SevenNet-0 (machine-learned potential) run on YLuGe2 (Pbcm), superlattice, 2/2 stacking finished: volume = 22 Å³ per atom
DFT-r2SCAN run on InAu2Bi (Amm2) finished: volume = 23 Å³ per atom
PET-MAD-S 1.6 (machine-learned potential) run on Nb2V2Pt (P2/m), 1 + 1 superlattice finished: incompressibility = 168 GPa
SOGGA run on GdLuCu2Si2 (P-3m1), superlattice, 1/1 stacking finished: formation energy = -0.7 eV per atom
rMS-RPBEl run on Sc4SbAsS2 (R-3m), superlattice, 2/2 stacking (remark: doubtful: it includes the strain energy of another functional's geometry) finished: formation energy = -1.5 eV per atom
DFT-PBEsol run on TaMoRh2 (P4/mmm), superlattice, 1/1 stacking finished: formation energy = -0.3 eV per atom
TPSSh run on Ag2AlGaO4 (P-3m1), superlattice, 1/1 stacking finished: calculated energy gap = 1.9 eV
revTPSS run on TaTi (P-6m2), superlattice, 1/1 stacking finished: mean density of states in a window of roughly ±0.4 eV centred on E_F = 1.437 states/eV per atom